Computed values

Q: What does RPBE give for a 5-atom Sb cluster on bare TaC(100) (unreacted with the surface) (remark: the same calculation in r2SCAN+rVV10 missed its lab check)?
A: The energy of the non-flat (heaped or upright) geometry referenced to the flat-lying geometry is 0.33 eV.

Task: estimate the DFT-r2SCAN result for GaSb (F-43m) with Sn replacing 3.12% of the Sb atoms (5.5×10²⁰ cm⁻³) (periodic array of neutral dopants, at the undoped r2SCAN+rVV10 lattice, no spin-orbit coupling) (remark: not checked against measurements).
Answer: impurity potential seen by holes 0.30 eV from E$_{V}$ at a crystal momentum transfer of 0.52 Å⁻¹ (rms matrix element × V$_{cell}$) 72 eV Å³

Q: What does HISS give for a Ge vacancy near the interface of SiO2 on Si0.5Ge0.5(001) strained to Si (3.3 Å into the Si0.5Ge0.5 from interface 2, at a site bonded to 2 Ge + 2 Si) (remark: one site in one model; a nearby site is lower; a lower state of another sort isn't counted; not converged with the cell's size; the same calculation in HSE06 missed its lab check)?
A: The 0/-1 trap level above the Si$_{0.5}$Ge$_{0.5}$ valence band edge is 0.22 eV.

Q: What does DFT-HSE06 give for the Ga_Si defect near the interface of Si$_{3}$N$_{4}$ with the polar faces of Al$_{0.25}$Ga$_{0.75}$N (2.8 Å into the amorphous Si3N4 from interface 2, the N face, (000-1), of Al0.25Ga0.75N against Si3N4, at a site bonded to 4 N) (remark: one site in one model; a metastable level; involves a charge at which the stack's own anions bond to each other; not converged with the cell's size; this method missed its lab check; includes rebonding)?
A: The 1D configuration coordinate offset ΔQ, charge states +1/0 is 4.2 amu^½ Å.